DFT results

We ran r2SCAN+rVV10 with HSE06 band edges on the bcc Na(110)/cubic InP(110) contact (remark: this method failed a lab check: a barrier's change between two metals on one substrate) and found that its ΦBn is 0.756 eV and its ΦBp is 0.626 eV.

We ran r2SCAN+rVV10 with HSE06 band edges on I-42d CuGaSe2(110) on P-3m1 Ho2O2Se(0001) (remark: 4f levels left out) and found that its valence band offset Ev(CuGaSe₂) − Ev(Ho₂O₂Se) is 0.378 eV and its conduction band offset Ec(CuGaSe₂) − Ec(Ho₂O₂Se) is -1.22 eV.

We ran r2SCAN+rVV10 with HSE06 band edges on Rh(111) in contact with SrMoO₄(112) (scheelite type) and found that its ΦBn is 1.31 eV.

We ran r2SCAN+rVV10 on the δ-NbN(100)/chalcopyrite MgGeAs₂(101) interface and found that its shortest interatomic distance across the interface is 2.13 Å and its interfacial dipole energy is -0.767 eV.

When the C15 NdMg₂(111)/hexagonal Mg(101̄0) interface is calculated with r2SCAN+rVV10, the ideal work of separation (W_sep) is 1.79 J/m2, the shortest interatomic distance across the interface is 3.04 Å and the contact potential difference Φ(NdMg₂) − Φ(Mg) is -0.346 eV.

When Pm-3m TmTl(110) on Fm-3m CoSi2(110) is calculated with r2SCAN+rVV10, the ideal work of separation (W_sep) is 3.06 J/m2, the shortest interatomic distance across the interface is 2.82 Å and the contact potential difference Φ(TmTl) − Φ(CoSi₂) is -1.18 eV.

When the tetragonal Fe₂B(001)/spinel MgSc₂S₄(100) interface is calculated with r2SCAN+rVV10 (remark: this method failed a lab check: work of separation), the ideal work of separation (W_sep) is 1.65 J/m2.

We ran r2SCAN+rVV10 on the tetragonal V₅Si₃(100)/fcc Cu(111) interface and found that its ideal work of separation (W_sep) is 3.46 J/m2, its shortest interatomic distance across the interface is 2.32 Å and its contact potential difference Φ(V₅Si₃) − Φ(Cu) is -1.12 eV.

When the orthorhombic FeAl₃Si₂(100)/trigonal ThCu₂P₂(101̄1) contact is calculated with r2SCAN+rVV10 with HSE06 band edges (remark: this method failed a lab check: a barrier's change between two metals on one substrate), the ΦBn is -0.142 eV and the ΦBp is 0.491 eV.

When a Mg₃Ir/a-HfO₂ stack is calculated with r2SCAN with HSE06 band edges (remark: a learned potential made the glass; doubtful), the ΦBp is 4.56 eV.

When the tetragonal MnF₂(101)/tetragonal ZnF₂(101) interface, lattice match 3 is calculated with r2SCAN+rVV10 with HSE06 band edges, the valence band offset Ev(MnF₂) − Ev(ZnF₂) is 2.51 eV and the conduction band offset Ec(MnF₂) − Ec(ZnF₂) is 1.18 eV.

We ran r2SCAN+rVV10 with HSE06 band edges on the tetragonal Bi₂O₂Te(101)/cubic GaP(110) interface and found that its valence band offset Ev(Bi₂O₂Te) − Ev(GaP) is 0.480 eV and its conduction band offset Ec(Bi₂O₂Te) − Ec(GaP) is -1.53 eV.

When P-3m1 La2O2S(0001) on F-43m GaAs(111)B is calculated with r2SCAN+rVV10, the ideal work of separation (W_sep) is 0.936 J/m2, the shortest interatomic distance across the interface is 1.83 Å and the interfacial dipole energy is -1.01 eV.

We ran r2SCAN+rVV10 on the orthorhombic CrB(010)/monoclinic Pb₂O₃(101̄) interface (remark: this method failed a lab check: work of separation) and found that its ideal work of separation (W_sep) is 3.33 J/m2.

When the orthorhombic TiSi(001)/cubic Ir(111) interface is calculated with r2SCAN+rVV10, the ideal work of separation (W_sep) is 4.57 J/m2, the shortest interatomic distance across the interface is 2.30 Å and the contact potential difference Φ(TiSi) − Φ(Ir) is -1.68 eV.

We ran r2SCAN+rVV10 on the cubic SrHg(111)/monoclinic Nb₂O₅(100) interface (remark: this method failed a lab check: work of separation) and found that its ideal work of separation (W_sep) is 1.35 J/m2.